Computed values

Q: What does r²SCAN+rVV10 give for the 4-cation-layer unsupported (101) slab of anatase TiO2 (space group I41/amd) (2×1 cell, with 2 HCl taken up on each face per 39 Å² cell) (remark: not checked against measurements; sensitive to the arrangement of H)?
A: The size of the vacuum-level shift from one face to the other is 0.00 eV and the IE shift vs. bare film (from bulk Ev, avg. of both faces) is 0.71 eV.

Task: estimate the PBEsol on r²SCAN+rVV10 geometries result for a freestanding Al2O3 thin film with (100) surfaces and 6 cation layers derived from the bulk θ structure (C2/m) (indexed on a 11.8 × 2.9 × 5.6 Å cell, 2×1 cell, with 1 H2O taken up on each face per 33 Å² cell) (remark: not checked against measurements; sensitive to the arrangement of H).
Answer: size of the vacuum-level shift from one face to the other 0.01 eV

Task: estimate the PBEsol on r²SCAN+rVV10 geometries result for a Pbcn Hf0.5Zr0.5O2 (001) slab in vacuum (6 cation layers) (indexed on a 5.0 × 5.7 × 5.2 Å cell, Hf and Zr in alternate planes, with 2 H2O taken up on each face per 28 Å² cell) (remark: not checked against measurements; sensitive to the arrangement of H).
Answer: size of the vacuum-level shift from one face to the other 0.01 eV

Task: estimate the HSE06 on r²SCAN+rVV10 geometries result for an unsupported (110) nanosheet comprising 8 cationic layers of m-HfO2 (P21/c) (with 3 × (O replaced by NH) on each face per 38 Å² cell) (remark: not checked against measurements; sensitive to the arrangement of H).
Answer: size of the vacuum-level shift from one face to the other 0.01 eV and IE shift vs. bare film (from bulk Ev, avg. of both faces) -0.86 eV

Q: What does LDA on r²SCAN+rVV10 geometries give for a freestanding AlN thin film with (11-20) orientation and 10 cation layers derived from the wurtzite structure (P63mc) (with 1 HF taken up on each face per 27 Å² cell) (remark: not checked against measurements; sensitive to the arrangement of H)?
A: The size of the vacuum-level shift from one face to the other is 0.01 eV.

Task: estimate the PBEsol on r²SCAN+rVV10 geometries result for a free-standing β-Ga2O3 (001) slab (C2/m phase) with 6 cation layers (indexed on a 12.2 × 3.0 × 5.8 Å cell, 2×1 cell, with 4 HF taken up on each face per 37 Å² cell) (remark: not checked against measurements; some molecules are loosely bound and turn easily; sensitive to the arrangement of H).
Answer: size of the vacuum-level shift from one face to the other 0.01 eV

Task: estimate the LDA on r²SCAN+rVV10 geometries result for a slab model of the tetragonal ZrO2 (101) surface (P42/nmc, free-standing, 5 cation layers) (indexed on a 3.6 × 3.6 × 5.2 Å cell, with 4 HF taken up on each face per 45 Å² cell) (remark: not checked against measurements; sensitive to the arrangement of H).
Answer: size of the vacuum-level shift from one face to the other 0.01 eV

Q: What does LDA on r²SCAN+rVV10 geometries give for an unsupported (111) thin film of fluorite-structured CeO2 (Fm-3m) with 5 cation layers (with 3 H2O taken up on each face per 51 Å² cell) (remark: not checked against measurements; sensitive to the arrangement of H)?
A: The size of the vacuum-level shift from one face to the other is 0.43 eV.

Q: What does r²SCAN+rVV10 give for an unsupported 4-cation-layer slab model of the rutile (P42/mnm) GeO2 (110) surface (2×1 cell, with 1 NH3 taken up on each face per 36 Å² cell) (remark: not checked against measurements; sensitive to the arrangement of H)?
A: The size of the vacuum-level shift from one face to the other is 0.00 eV and the IE shift vs. bare film (from bulk Ev, avg. of both faces) is -2.66 eV.

Task: estimate the PBEsol on r²SCAN+rVV10 geometries result for a free-standing (110) film of 10 cation layers cut from rock salt (Fm-3m) MgO (2×2 cell, with 5 HF taken up on each face per 50 Å² cell) (remark: not checked against measurements; some molecules are loosely bound and turn easily; sensitive to the arrangement of H).
Answer: size of the vacuum-level shift from one face to the other 0.02 eV